r2SCAN predicts that one impact of a neutral 50 eV Ar atom on Si(100)-(2×1), with one Cl on each dimer atom (incident along the normal, on a line that passes 0.51 Å from Cl 1.9 Å above the top and 0.27 Å from Si at the top, slab at 0 K) (remark: not checked against measurements; one trajectory, not a mean) has a lasting energy change (of the relaxed slab and whatever left it, at rest, over the untouched slab and the free projectile) of 6.50 eV.
transition-state theory on rev-vdW-DF2//r2SCAN+rVV10 predicts that the reaction O-H* + AlMe2Cl → O-AlMeCl* + CH4 (first ligand exchange) on hydroxylated HfO2 (monoclinic) (001), 7.6 bridging OH/nm^2 (1.06 nm² surface cell) (remark: r2SCAN+rVV10 missed its lab check on barriers) has a log10 of the rate constant of crossing the barrier in s⁻¹ (from the adsorbed state, 100 °C) of 8.7, a log10 of the rate constant of crossing the barrier in s⁻¹ (from the adsorbed state, 200 °C) of 9.6, a log10 of the rate constant of crossing the barrier in s⁻¹ (from the adsorbed state, 300 °C) of 10.1 and a log10 of the rate constant of crossing the barrier in s⁻¹ (from the adsorbed state, 400 °C) of 10.5.
transition-state theory on PBE0-D3(BJ) predicts that the gas-phase reaction InH2(NMe2) → InH3 + MeN=CH2 (remark: not checked against measurements) has a log10 of the high-pressure rate constant in s⁻¹ (200 °C) of -2.3, a log10 of the high-pressure rate constant in s⁻¹ (300 °C) of 0.4 and a log10 of the high-pressure rate constant in s⁻¹ (400 °C) of 2.4.
r2SCAN predicts that an In atom (bonded to 6 O; 3.68 Å from the defect) at an O vacancy holding one H (charge -1; as H on metal; the missing O was bonded to 1 In, 1 Ga and 2 Zn; nearest metals Zn at 2.1 Å, In at 2.3 Å, Zn at 2.3 Å, Ga at 2.5 Å and Ga at 3.4 Å) in amorphous In-Ga-Zn-O (In:Ga:Zn = 1:1:2) (remark: such values missed their lab check, which had only other elements; a learned potential made the glass; metals trap two of the electrons, and in HSE06 such forms are almost never as stable as charge +1; includes a lasting rearrangement of the glass) has a quadrupole coupling C_Q of ¹¹⁵In of 183 MHz and a field-gradient asymmetry η of 0.63.
rev-vdW-DF2 gives Cu(cyclo[CH2CH2CHCHCH2CHCHCH]) adsorbed on Al-terminated θ-CuAl2(001) a net Bader charge on the adsorbate of -2.50 e, a work function change on adsorption (one adsorbate per 1.46 nm²) of -0.33 eV and a highest harmonic wavenumber of the adsorbate of 3029 cm-1.
HISS + one-dimensional multiphonon theory with HSE06 coupling gives an iron substitutional on gallium in α-gallium nitride (total magnetization (μB): 5 for q = 0, 4 for q = -1) (remark: this level is far from its measurements; other routes probably dominate; such values missed their lab check badly, and real capture can be far faster) a direct multiphonon capture cross-section at 300 K (electron capture at charge 0) of 1.8e-21 cm².
r2SCAN gives an O atom (bonded to 2 In and 1 Ga; 3.35 Å from the defect) at an O vacancy holding one H (charge -1; as H on metal; the missing O was bonded to 1 In and 2 Ga; nearest metals Ga at 1.5 Å, In at 1.6 Å, Ga at 2.3 Å, Ga at 3.3 Å and Zn at 3.6 Å) in amorphous In-Ga-Zn-O (In:Ga:Zn = 1:4:1) (remark: not checked against measurements; a learned potential made the glass; metals trap two of the electrons, and in HSE06 such forms are almost never as stable as charge +1; without the cell's charged background, about 0.2 eV higher per unit of positive charge; with the core hole its sign may differ) an initial-state O 1s binding-energy shift (relative to its element's mean in the defect-free film) of -0.25 eV and an initial-state O 1s binding-energy shift (relative to the same atom without the defect) of -0.33 eV.
PBEsol gives the step along [011] on the Al-terminated (100) surface of NiAl (nickel monoaluminide) in Pm-3m, no. 221 (unreconstructed, one layer high, from the vicinal (3 -1 1) surface with terraces 6.1 Å wide, second lowest-energy edge termination in PBEsol at midway chemical potentials, whose least coordinated atom is Al with 6 neighbours, stoichiometric) a lowering of the step energy by relaxation (per period) of 127 meV, a number of missing neighbours per period (within 2.98 Å, beyond the terraces') of 6, a step period of 4.05 Å and a step height of 2.86 Å.
PBE0-D3(BJ)//ωB97X-D3(BJ) gives the gas-phase dissociative ionization e⁻ + CH2=CMeCOOMe → CH3C(CH2)C(O)OCH2 + H⁺ + 2 e⁻ (parent molecule: methyl methacrylate) (remark: a structure keeps a stray imaginary mode) a thermochemical threshold energy at 0 K of 17.65 eV.
HSE06 gives O on N's site next to a vacancy of N in wurtzite AlN in P63mc (in its lowest form at each charge) (remark: not checked against measurements) a lowest principal value of the elastic dipole (positive if it expands the crystal) (charge -1, Fermi level at the valence band top) of -2.0 eV, a middle principal value of the elastic dipole (positive if it expands the crystal) (charge -1, Fermi level at the valence band top) of 4.4 eV and a highest principal value of the elastic dipole (positive if it expands the crystal) (charge -1, Fermi level at the valence band top) of 4.8 eV.
HSE06 gives a C dangling bond (backed by three Si) near the interface of SiO2 on the polar faces of 4H-SiC (model 3) (1.0 Å into the 4H-SiC from interface 2, the C face, (000-1), of 4H-SiC against SiO2) (remark: one site in one model; shallow levels aren't counted) a stable charge with the Fermi level at the VBM of 4H-SiC of 0.00 e and a stable charge with the Fermi level at the CBM of 4H-SiC of -1 e.
harmonic transition-state theory on RPBE//rev-vdW-DF2 gives the CH3N(CH2)CH2CH2N(CH3)CH3* fragmentation step giving CH3N(CH3)CH2CH2NCH3* + CH2* on a NiSi(111) slab with an Ni/Si mixed termination a log10 of the forward rate constant in s⁻¹ (200 °C) of 6.4, a log10 of the forward rate constant in s⁻¹ (300 °C) of 7.6, a log10 of the forward rate constant in s⁻¹ (400 °C) of 8.5 and a log10 of the backward rate constant in s⁻¹ (300 °C, per site at unit coverages) of -3.6.